r2SCAN with HSE06's shift predicts that amorphous TaSiHfAlOx (Ta:Si:Hf:Al = 41:28:21:10) (remark: a learned potential made the glass) has a computed Tauc gap of 4.979 eV and a refractive index at 633 nm of 1.874.

r2SCAN with HSE06's shift gives amorphous As–Te (36 at.% As and 64 at.% Te) (remark: a learned potential made the glass; this method failed a lab check: Tauc gap, between like materials) a computed Tauc gap of 0.665 eV.

r2SCAN with HSE06's shift gives amorphous Si–As–Se (15 at.% Si, 6 at.% As and 79 at.% Se) (remark: a learned potential made the glass; this method failed a lab check: Tauc gap, between like materials) a computed Tauc gap of 1.708 eV.

r2SCAN with HSE06's shift gives amorphous Ta36Ge28Zr22Hf14 oxide (remark: a learned potential made the glass) a computed Tauc gap of 4.949 eV and a refractive index at 633 nm of 1.997.

r2SCAN with HSE06's shift predicts that amorphous Hf66Zr26La8 oxide (remark: a learned potential made the glass) has a computed Tauc gap of 5.388 eV and a refractive index at 633 nm of 2.103.

r2SCAN with HSE06's shift predicts that amorphous Sb35In17Se48 (remark: a learned potential made the glass; this method failed a lab check: Tauc gap, between like materials) has a computed Tauc gap of 0.733 eV.

r2SCAN with HSE06's shift predicts that amorphous Si35Se65 (remark: a learned potential made the glass; this method failed a lab check: Tauc gap, between like materials) has a computed Tauc gap of 2.618 eV.

r2SCAN with HSE06's shift gives amorphous tantalum yttrium oxide (Y/(Ta+Y) = 0.09) (remark: a learned potential made the glass) a computed Tauc gap of 4.634 eV and a refractive index at 633 nm of 2.088.

r2SCAN with HSE06's shift predicts that amorphous In19Sb8Te73 (remark: a learned potential made the glass; this method failed a lab check: Tauc gap, between like materials) has a computed Tauc gap of 0.735 eV.

r2SCAN with HSE06's shift gives amorphous HfZrSrOx (Hf:Zr:Sr = 62:25:13) (remark: a learned potential made the glass) a computed Tauc gap of 5.408 eV and a refractive index at 633 nm of 2.053.

r2SCAN with HSE06's shift predicts that amorphous HfLaAlYOx (Hf:La:Al:Y = 31:29:27:13) (remark: a learned potential made the glass) has a computed Tauc gap of 5.538 eV and a refractive index at 633 nm of 1.950.

r2SCAN with HSE06's shift predicts that amorphous LaHfAlOx (La:Hf:Al = 58:33:9) (remark: a learned potential made the glass) has a computed Tauc gap of 5.375 eV and a refractive index at 633 nm of 2.039.

r2SCAN with HSE06's shift gives amorphous Zr51Nb49 oxide (remark: a learned potential made the glass) a computed Tauc gap of 4.315 eV and a refractive index at 633 nm of 2.210.

r2SCAN with HSE06's shift gives amorphous AlSiYOx (Al:Si:Y = 73:14:13) (remark: a learned potential made the glass) a computed Tauc gap of 6.031 eV and a refractive index at 633 nm of 1.700.

r2SCAN with HSE06's shift predicts that amorphous Ge–Se–S (33 at.% Ge, 37 at.% Se and 30 at.% S) (remark: a learned potential made the glass; this method failed a lab check: Tauc gap, between like materials) has a computed Tauc gap of 1.788 eV.

r2SCAN with HSE06's shift gives amorphous Ge44Sb5Te28Se23 (remark: a learned potential made the glass; this method failed a lab check: Tauc gap, between like materials) a computed Tauc gap of 0.600 eV.

r2SCAN with HSE06's shift predicts that amorphous Si66B18Ca16 oxynitride with 57% N (remark: a learned potential made the glass) has a computed Tauc gap of 4.885 eV and a refractive index at 633 nm of 1.818.

r2SCAN with HSE06's shift gives amorphous tantalum yttrium hafnium oxide (Y/(Ta+Y+Hf) = 0.13, Hf/(Ta+Y+Hf) = 0.11) (remark: a learned potential made the glass) a computed Tauc gap of 4.809 eV and a refractive index at 633 nm of 2.072.

r2SCAN with HSE06's shift predicts that amorphous Ge–Si–Te–Se (25 at.% Ge, 13 at.% Si, 52 at.% Te and 10 at.% Se) (remark: a learned potential made the glass; this method failed a lab check: Tauc gap, between like materials) has a computed Tauc gap of 0.746 eV.

r2SCAN with HSE06's shift gives amorphous Ge–As–Se (27 at.% Ge, 12 at.% As and 61 at.% Se) (remark: a learned potential made the glass; this method failed a lab check: Tauc gap, between like materials) a computed Tauc gap of 1.469 eV.

r2SCAN with HSE06's shift predicts that amorphous SiAlTiOx (Si:Al:Ti = 68:22:10) (remark: a learned potential made the glass) has a computed Tauc gap of 4.913 eV and a refractive index at 633 nm of 1.549.

r2SCAN with HSE06's shift gives amorphous As27S39Se34 (remark: a learned potential made the glass; this method failed a lab check: Tauc gap, between like materials) a computed Tauc gap of 1.784 eV.

r2SCAN with HSE06's shift gives amorphous SiGeBOx (Si:Ge:B = 59:32:9) (remark: a learned potential made the glass) a computed Tauc gap of 5.979 eV and a refractive index at 633 nm of 1.520.

r2SCAN with HSE06's shift predicts that amorphous SnInWOx (Sn:In:W = 48:32:20) (remark: a learned potential made the glass) has a computed Tauc gap of 3.291 eV and a refractive index at 633 nm of 2.071.

r2SCAN with HSE06's shift gives amorphous SnAlOx (Sn:Al = 70:30) (remark: a learned potential made the glass) a computed Tauc gap of 2.816 eV and a refractive index at 633 nm of 1.968.

r2SCAN with HSE06's shift gives amorphous GeSe (atomic ratio Ge:Se = 30:70) (remark: a learned potential made the glass; this method failed a lab check: Tauc gap, between like materials) a computed Tauc gap of 1.705 eV.

r2SCAN with HSE06's shift predicts that amorphous AlSiZrOx (Al:Si:Zr = 64:24:12) (remark: a learned potential made the glass) has a computed Tauc gap of 5.698 eV and a refractive index at 633 nm of 1.683.

r2SCAN with HSE06's shift predicts that amorphous As36In7Se57 (remark: a learned potential made the glass; this method failed a lab check: Tauc gap, between like materials) has a computed Tauc gap of 1.503 eV.

r2SCAN with HSE06's shift gives amorphous SiNbZrTiOx (Si:Nb:Zr:Ti = 58:30:7:5) (remark: a learned potential made the glass) a computed Tauc gap of 4.638 eV and a refractive index at 633 nm of 1.755.

r2SCAN with HSE06's shift gives amorphous As–Sb–Te (20 at.% As, 38 at.% Sb and 42 at.% Te) (remark: a learned potential made the glass; this method failed a lab check: Tauc gap, between like materials) a computed Tauc gap of 0.609 eV.

r2SCAN with HSE06's shift predicts that amorphous AlSrOx (Al:Sr = 57:43) (remark: a learned potential made the glass) has a computed Tauc gap of 4.843 eV and a refractive index at 633 nm of 1.692.

r2SCAN with HSE06's shift predicts that amorphous Zr69Si31 oxide (remark: a learned potential made the glass) has a computed Tauc gap of 5.287 eV and a refractive index at 633 nm of 1.984.